| compound | case | functional | remark | result |
|---|---|---|---|---|
| decomposition of surface-bound PH2 to surface-bound PH and hydrogen adatom on Rh(100) | - | optB88-vdW//rev-vdW-DF2 | the same calculation in rev-vdW-DF2 missed its lab check; the saddle is mainly another motion than the bond's breaking | activation barrier from the adsorbed reactant 0.05 eV |
| Si2H6* → SiH3SiH2* + H* on acac-precovered Mo(110) (2.3 acac/nm²) | 1.75 nm² cell, acac: acetylacetonate | RPBE//rev-vdW-DF2 | it may split as it lands; the layer has a lower arrangement that the search missed; further bonds break past the saddle | activation barrier from the adsorbed reactant 0.03 eV |
| Co(CO)4(ads) → Co(CO)3(ads) + CO(ads) on CoSi2(111) (Si termination, H precoverage 8.1 nm⁻²) | 1.12 nm² cell | optB88-vdW//rev-vdW-DF2 | the same calculation in rev-vdW-DF2 missed its lab check on clean surfaces' barriers; the layer has a lower arrangement that the search missed | activation barrier from the adsorbed reactant 0.42 eV; energy of the transition state relative to the gas-phase reactant -1.42 eV |
| dissociation of adsorbed CH3OH into adsorbed CH3O and H on Ru(10-15) with 1.8 preadsorbed ethylbenzene molecules per nm² | 1.69 nm² cell, PhEt: ethylbenzene | RPBE//rev-vdW-DF2 | the reactant is unbound in this method, so this means little | activation barrier from the adsorbed reactant 0.25 eV |
| the reaction Ir(C2H4)2(acac)* → Ir(CH3C(O)CC(CH3)O)(C2H4)2* + H* on Ir(111) precovered with 6.2 CH3 per nm² | 1.61 nm² cell, acac: acetylacetonate | r2SCAN+rVV10//rev-vdW-DF2 | the same calculation in rev-vdW-DF2 missed its lab check on clean surfaces' barriers | activation barrier from the adsorbed reactant 0.84 eV; energy of the transition state relative to the gas-phase reactant -0.01 eV |
| reaction AlH(CH3)2* → Al(CH3)2* + H* on Al-terminated RuAl(100) precovered with 2.5 Me-amd per nm² | 1.61 nm² cell, Me-amd: N,N'-dimethylacetamidinate | r2SCAN+rVV10//rev-vdW-DF2 | the same calculation in rev-vdW-DF2 missed its lab check on clean surfaces' barriers | activation barrier from the adsorbed reactant 1.15 eV; reverse activation barrier from the separately adsorbed products 0.49 eV; energy of the transition state relative to the gas-phase reactant -0.86 eV |
| MoOCl4(ads) → MoCl4(ads) + O(ads) on MoSi2(112) (tetragonal, Si termination, I precoverage 5.6 nm⁻²) | 1.24 nm² cell | r2SCAN+rVV10//rev-vdW-DF2 | the same calculation in rev-vdW-DF2 missed its lab check on clean surfaces' barriers; the surface itself rearranges; the layer rearranges into a higher form than its reference, and a lower one may exist; the barrier may be too high, as the path starts above the reactants' lowest state; the search may have missed a lower arrangement of the layer | activation barrier from the adsorbed reactant 1.82 eV |
| reaction Hf(CH3O)(MeCp)2(CH3)* → Hf(CH3O)(MeCp)2(CH2)* + H* on Si-terminated HfSi(210) (axes b < c < a) | - | RPBE//rev-vdW-DF2 | the reactant is unbound in this method, so this means little | activation barrier from the adsorbed reactant 1.59 eV |